Task: estimate the DFT-r2SCAN result for an Ir interstitial defect (Irᵢ) in quartz (SiO₂) [P3₂21] (charge-state-specific ground-state geometry) (remark: the supercell may bias an open shell's anisotropy; not checked against measurements).
Answer: formation energy shift per percent of tensile biaxial (001) strain, q = +2, at E_F = E_V -62 meV/%, minimum ∂E_form/∂ε over orientations, uniaxial tension along [100] with lateral relaxation, charge state +2, Fermi level at E_v -55 meV/% and max ∂E_form/∂ε for [100] uniaxial stress, tension positive, maximum taken over orientations, charge state q = +2, ε_F = VBM -11 meV/%

Task: estimate the harmonic transition-state theory on r2SCAN+rVV10//rev-vdW-DF2 result for the reaction Mo((CH3)3CN)2(N(CH3)2)2* → Mo((CH3)3CN)(N(CH3)2)2* + (CH3)3CN* on Mo(110) precovered with 4.6 H per nm² (1.75 nm² cell) (remark: the same calculation in rev-vdW-DF2 missed its lab check on clean surfaces' barriers; may be too fast, as any rise to the separated fragments isn't counted).
Answer: log10(k_1/s⁻¹), forward step, T = 200 °C 8.1, log10(k_1/s⁻¹), forward step, T = 300 °C 9.0, log10(k_1/s⁻¹), forward step, T = 400 °C 9.7 and log10 of the reactive sticking probability at 300 °C, assuming no blocking by the layer 0.0

Q: What does DFT-r2SCAN give for an O atom (bonded to 2 In and 1 Ga; 3.82 Å from the defect) at interstitial H (charge +1; as a hydroxyl; nearest metals Zn at 2.4 Å, In at 2.5 Å, Zn at 2.8 Å, Zn at 2.9 Å and Ga at 3.2 Å) in low-density amorphous InGaZnO₄ (4.75 g/cm³) (remark: not checked against measurements; a learned potential made the glass; includes a lasting rearrangement of the glass; without the cell's charged background, about 0.2 eV higher per unit of positive charge; with the core hole its sign may differ)?
A: The initial-state O 1s core-level shift (CLS) from the mean O binding energy in the defect-free film is 0.11 eV and the initial-state oxygen 1s core-electron binding energy minus that of the same atom without the defect is -0.08 eV.

Task: estimate the DFT-HSE06 result for a vacancy of Si in HfSiO4 [I41/amd] (charge -1, spin 1/2, about C1 symmetry, nucleus: Si with 4 O at 1.63 Å, 2.91 Å from the atom with the most spin) (remark: the isotropic part lacks core polarization).
Answer: smallest-magnitude principal value of the ²⁹Si hyperfine tensor 0.31 MHz, ²⁹Si hyperfine parameter A_2 (principal values ordered by magnitude) 0.34 MHz and ²⁹Si A-tensor eigenvalue of greatest magnitude -1.18 MHz

Q: What does r2SCAN+rVV10 give for the reaction SiHCl* → Si* + HCl(g) (elimination from an adsorbed fragment; the group's Cl leaves with one of its own H atoms) bridging neighbouring atoms of two dimers in one row (Si and Si) on Si(001) 2×1 surface without co-adsorbates (2.36 nm² supercell) (remark: not checked against measurements; a state with two lone dangling bonds may have a lower, spin-polarized form; the products lie above the transition state; the saddle covers only part of the step)?
A: The activation energy E_a is 1.06 eV and the overall energy barrier including desorption (largest rise from any state to a later one) is 2.22 eV.

Q: What does DFT-HSE06 give for Zr-substituted wurtzite AlN (cation-site fraction 12.5%) with compensating cation vacancies (cation-site fraction 4.17%) (σ = 0, single SQS configuration, Al₄₀Zr₆N₄₈)?
A: The static dielectric constant in the c-plane, strain-clamped is 8.78 and the static dielectric tensor component ε_33 at fixed strain is 13.16.

Task: estimate the PBEsol on rescaled r2SCAN geometries result for one carbon atom introduced into the amorphous W₂N structure (mean across simulation boxes, uncorrected for zero-point motion) (remark: not checked against measurements; the glass itself settled at a site, which makes this unsure; a learned potential made the glass).
Answer: solution energy at the most stable site (per atom, from diamond) -0.86 eV

Task: estimate the ωB97X-D3(BJ) result for gaseous BCl2(acac) (name: (acetylacetonato)dichloroborane).
Answer: ∠O–B–O 109 deg

Q: What does transition-state theory on rev-vdW-DF2//r2SCAN+rVV10 give for the reaction O-H* + MoCl5 → O-MoCl4* + HCl at a full inhibitor layer of acetylacetone (enol) (bound by Hacac + OH* → C5H7O2* + H2O; 3.6 per nm²) on amorphous Al₂O₃ with 7.2 OH/nm² (10 Pa gas pressure, 1.11 nm² cell) (remark: not checked against measurements; a surface atom is drawn up, over an unknown barrier; an unconfirmed saddle; one patch of a glass that a learned potential made; the adsorbed precursor is ionized, so this holds only at about one per cell; the slab has a lower form; with estimated vibrations)?
A: The E_a(from adsorbed state, 400 °C) in the Arrhenius rate law is 1.89 eV and the log10[k(400 °C)/s⁻¹] for the adsorbed precursor state reacting is -3.8.

Q: What does rev-vdW-DF2//r2SCAN+rVV10 give for tricarbonyl(trimethylenemethane)ruthenium adsorbed on a full inhibitor layer of thiophene (bound by thiophene → C4H3S* + ½ H2; 3.9 per nm²), less one molecule per cell, on pristine (100) surface of TiN (surface cell area 1.78 nm²) (remark: not checked against measurements)?
A: The molecular adsorption energy (negative if bound) is -0.95 eV.

Q: What does r2SCAN ΔSCF on r2SCAN+rVV10 geometries give for a Cl atom (in Cl3W; bonded to W; one of 2 alike) of reacted WCl5 (split into Cl3W (on Al and Ru) and 2 × Cl (on Al and Ru)) on bare RuAl(110) (coverage 1.00 per nm²) (remark: not checked against measurements; other products may be lower)?
A: The BE(Cl 2p3/2) + Φ(adsorbate-free surface) − BE(Cl 2p3/2, Cl bonded to H in HCl gas) is -3.90 eV, the Cl 2p3/2 XPS shift due to initial-state effects, relative to H-bound Cl in HCl vapor, after adding the work function of the surface without adsorbate is 0.14 eV and the final-state component ΔE_final of the Cl 2p3/2 shift from Cl bonded to H in HCl gas, after addition of the work function of the surface without adsorbate is -4.04 eV.

Task: estimate the transition-state theory on optB88-vdW//r2SCAN+rVV10 result for (cyclopentadienyl)tris(dimethylamido)hafnium adsorbed on a full inhibitor layer of 1,2,4-triazole (bound by triazole + NH2* → C2H2N3* + NH3; 3.4 per nm²) on a-Si₃N₄ slab terminated by NH₂ (4.3 nm⁻²) and NH (4.3 nm⁻²) (surface cell area 1.16 nm²) (remark: not checked against measurements; one patch of a glass that a learned potential made; the slab has a lower form; with estimated vibrations).
Answer: base-10 logarithm of the rate constant for desorption of the intact molecule in s⁻¹ at 150 °C 9.1, base-10 logarithm of the rate constant for desorption of the intact molecule in s⁻¹ at 250 °C 11.3 and base-10 logarithm of the rate constant for desorption of the intact molecule in s⁻¹ at 350 °C 12.8